[GGA-PBEsol] Y3Rh2NiIn3(10-10) slab (P-62m), 19.3 Å thick: density of states N(E) averaged over approximately E_F ± 0.2 eV = 0.651 states/eV per atom